Task: estimate the r2SCAN meta-GGA result for Ni2AuGa2 (P4/mbm).
Answer: interband imaginary permittivity ε″ at 0.5 eV 33, interband imaginary permittivity ε″ at 0.75 eV 28, interband imaginary permittivity ε″ at 1 eV 19, interband imaginary permittivity ε″ at 1.25 eV 15, interband imaginary permittivity ε″ at 1.5 eV 16 and interband imaginary permittivity ε″ at 2 eV 23

Task: estimate the r2SCAN shifted to the HSE06 gap result for Rb<sub>3</sub>Ca<sub>2</sub>RhO<sub>6</sub> (C2/m, no. 12).
Answer: RI at 589 nm (vibration direction 35° from a) 0.05, refractive index at 589 nm in a direction 34° from the b axis 1.24 and RI at 589 nm (32° from the c axis) 1.84

Task: estimate the r2SCAN meta-GGA result for Hf<sub>2</sub>NiPt (Amm2, no. 38).
Answer: CIELAB lightness L* 77, redness (a*) 3, color parameter b* 1 and chroma in the CIE L*a*b* colour space 3

Q: What does r2SCAN meta-GGA give for Mg<sub>6</sub>AuGa<sub>2</sub> (P-62m, no. 189)?
A: The R at λ = 450 nm is 75 %, the R at λ = 550 nm is 77 %, the R at λ = 633 nm is 79 % and the R at λ = 650 nm is 80 %.

Q: What does r2SCAN meta-GGA give for NiCo<sub>2</sub>Se<sub>4</sub> (Fd-3m, no. 227)?
A: The absorption cross section per unit volume of a small sphere in water from 400 to 700 nm is 17 μm²/μm³ and the absorption cross section per unit volume of a small sphere in water from 700 to 1350 nm is 6.2 μm²/μm³.

Q: What does r2SCAN meta-GGA give for Pr<sub>2</sub>Pd<sub>2</sub>O<sub>7</sub> (Fd-3m, no. 227)?
A: The average volume per atom is 13 Å³/atom.

Q: What does r2SCAN meta-GGA give for TiP-type ZrAs (P63/mmc)?
A: The absorption cross section per unit volume of a small sphere in water from 400 to 700 nm is 17 μm²/μm³ and the absorption cross section per unit volume of a small sphere in water from 700 to 1350 nm is 5.6 μm²/μm³.

Q: What does r2SCAN+rVV10 give for CsBeBr<sub>3</sub> (C2/m, no. 12)?
A: The E(VB) − E(VB−1) is 0.00 eV.

Q: What does r2SCAN meta-GGA give for RuAuAl<sub>2</sub> (Cmmm, no. 65)?
A: The nearest-neighbour Au–Al distance is 2.66 Å and the nearest-neighbour Ru–Al distance is 2.66 Å.

Task: estimate the r2SCAN meta-GGA result for Mg<sub>5</sub>AgIn (P4/mmm, no. 123).
Answer: average volume per atom 22 Å³/atom

Q: What does r2SCAN meta-GGA give for Y<sub>2</sub>Pd<sub>4</sub>InSn<sub>3</sub> (P-4m2, no. 115)?
A: The density of states at the Fermi level is 0.48 per eV per atom.

Task: estimate the r2SCAN+rVV10 result for K<sub>3</sub>Pb<sub>2</sub>TaS<sub>6</sub> (C2/m, no. 12).
Answer: average volume per atom 26 Å³/atom